Computed values

Fe<sub>4</sub>O<sub>13</sub>Sb<sub>5</sub> [P-1] (lattice fixed to that of Fe<sub>4</sub>As<sub>5</sub>O<sub>13</sub>) was studied in r²SCAN, where its density of electronic states g(E) within roughly 0.4 eV on either side of the Fermi level equals 0.180 states/eV per atom, its spin polarization near the Fermi level equals -99.90 % and its largest local spin magnetic moment μ<sub>spin</sub> equals 3.990 Bohr magnetons.

Mg2SiTe4 [I-42m] was studied in PBEsol, where its ε(0) equals 9.2.

Within r²SCAN, Cl<sub>4</sub>CuSr [I4/mcm] is found to have an E<sub>f</sub> of -1.74 eV per atom.

Cd3Zn3Se5Te [P3m1] was studied in MS-PBEl, where its calculated energy gap equals 0.70 eV.

C16H6Cl2N4 [P21/c] (at 1.5 GPa) was studied in r²SCAN+D3(BJ), where its electron band mass equals 1.99 m_e.

Ca<sub>2</sub>MgO<sub>6</sub>S [Fm-3m] was studied in PBEsol, where its electron band mass equals 0.48 m_e.

CdRb<sub>2</sub>Sb<sub>2</sub>Sr [P-4m2] was studied in HSE06, where its electron band mass equals 0.13 m_e.

Within SCAN, Hf3Zr3PdSb2 [P-62m] (+1.5% biaxial strain in the (0001) plane) is found to have a calculated energy gap of 0.00 eV.

Ta<sub>7</sub>V [Pmmm] (+1.6% equibiaxial strain in (100)) was studied in LDA, where its calculated energy gap equals 0.00 eV.

Within r²SCAN, CoNi<sub>5</sub>Pt<sub>6</sub> [Cmmm] is found to have a density of electronic states g(E) within roughly 0.4 eV on either side of the Fermi level of 0.987 states/eV per atom, a spin polarization near the Fermi level of -59.73 % and a largest local spin magnetic moment μ<sub>spin</sub> of 2.220 Bohr magnetons.

Al<sub>3</sub>Mn<sub>2</sub>Ni [P4/mmm] was studied in MACE-MPA-0 (machine-learned potential) (remark: without LO-TO splitting), where its highest-frequency Γ mode without LO–TO splitting equals 298 cm-1.

Au<sub>2</sub>InTi<sub>3</sub> [P4/mmm] (at a pressure of 4 GPa) was studied in HSE06 (remark: doubtful), where its average volume per atom equals 17.2 Å3/atom.